Computed values

r2SCAN+rVV10//rev-vdW-DF2 gives the reaction HCOOH* + F* → HCOO* + HF* on Mo(110) (remark: not checked against measurements) a reaction energy for separately adsorbed reactants and products of 0.64 eV.
r2SCAN+rVV10//rev-vdW-DF2 gives HN(CH₃)₂(ads) → N(CH₃)₂(ads) + H(ads) on the Ru(0001) surface (remark: not checked against measurements) a reaction energy for separately adsorbed reactants and products of -0.29 eV.